Computed values

Within DFT (r2SCAN), La3W2N6 [I4/mmm, #139] is found to have an enthalpy of formation of -1.30 eV per atom. NiZnGa [P4_2/mmc, #131] was studied in DFT (r2SCAN), where its enthalpy of formation equals -0.29 eV per atom. Within DFT (r2SCAN), TiRh5P [P4/mmm, #123] is found to have an enthalpy of formation of -0.72 eV per atom. C8H12BGaIN4S2 [C2/m, #12] was studied in r2SCAN+rVV10, where its enthalpy of formation equals -0.16 eV per atom. Na3La5Cl18 [P-6] was studied in r2SCAN+rVV10, where its enthalpy of formation equals -2.69 eV per atom. SrCu2SbAs [P4/nmm, #129] was studied in DFT (r2SCAN), where its enthalpy of formation equals -0.55 eV per atom. Within r2SCAN+rVV10, KCuPaTe3 [Cmcm, #63] is found to have an enthalpy of formation of -0.97 eV per atom. Within DFT (r2SCAN), VFeNiPt [I-4m2, #119] is found to have an enthalpy of formation of -0.32 eV per atom.